DFT results

Li4HF3 (space group Pm-3m, no. 221), neutral vacancy on the F sublattice, calculated in a cell of 32 atoms
functional: GW (G0W0 from r²SCAN)
calculated maximum gap around the Fermi energy: 3.868 eV
calculated energy gap between occupied and unoccupied states: 3.865 eV